First-principles data

[DFT (r2SCAN)] Li2PtSn (P42/mmc, #131), NSP calculation: energy of formation = -0.66 eV/atom
[r²SCAN+rVV10] RbS8Zr4 (I4/m, #87): energy of formation = -1.80 eV/atom
[DFT (r2SCAN)] Ti6Ru7Sb3 (P3m1): energy of formation = -0.70 eV/atom
[DFT (r2SCAN)] Ga2Pd2Sr (I4/mmm, #139): energy of formation = -0.74 eV/atom
[r²SCAN+rVV10] NbO2F (Cc): energy of formation = -2.98 eV/atom
[DFT (r2SCAN)] O7PSSb (P1, #1): energy of formation = -1.69 eV/atom
[rev-vdW-DF2] CaPbSe2 (R-3m): energy of formation = -1.31 eV/atom
[DFT (PBE)] N2SbTh2 (I4/mmm, #139): energy of formation = -1.52 eV/atom
[r²SCAN+rVV10] Ga2SnI4 (C2/m): energy of formation = -0.36 eV/atom
[DFT (r2SCAN)] InPt3 (I4/mmm, #139): energy of formation = -0.36 eV/atom
[DFT (r2SCAN)] BiIn2Ni3 (P6/mmm, #191): energy of formation = -0.07 eV/atom
[DFT (r2SCAN)] scandium trifluoride (P6/mmm, #191): energy of formation = -4.25 eV/atom; vs experimental value: ScF3 (Pm-3m): formation enthalpy -1629.2 kJ/mol, or -4.2214 eV/atom (298 K)
[DFT (r2SCAN)] NiReZr2 (Fm-3m, #225): energy of formation = -0.33 eV/atom
[r²SCAN+rVV10] Cl6TiTl2 (Fm-3m, #225): energy of formation = -1.68 eV/atom; vs experimental value: formation enthalpy -1330 kJ/mol
[DFT (r2SCAN)] As8O11 (P1): energy of formation = -1.18 eV/atom
[r²SCAN+rVV10] Hf2Sc3Se6 (C2/m, #12): energy of formation = -1.67 eV/atom